First-principles data

ordered PdSi₀.₅Ge₀.₅ in Pmc2₁ / GGA-PBE / volume: 15.8 Å³ per atom
Al4Hf3C6 in R-3m / GGA-PBEsol / volume: 11.8 Å³ per atom